{"formula": "bare Ru(0001) slab", "case": "Mo atom (bonded to 4 N, and to 3 Ru of the surface) of intact adsorbed Mo(NMe2)4, coverage 0.99 per nm²", "xc": "PBEsol ΔSCF on r2SCAN+rVV10 geometries", "remark": "not checked against measurements; less sure for a transition metal in a compound", "core-level Mo 3d5/2 binding-energy shift (relative to Mo bonded to 4 N in gaseous Mo(NMe2)4, after adding the adsorbate-free surface's work function) [eV]": 0.60}